Calculated properties

Formula, Symmetry, Case, Method, Density of states within about 0.4 eV of the Fermi level [states/eV per atom]
Si4GeC3, #215, "phosphorus-for-silicon substitution, with 25% phosphorus", GFN1-xTB (tight binding), 0.171
YIn3N4, #221, "silicon-for-nitrogen substitution (next to 6 In), 1-in-16 replacement", PBEsol, 0.245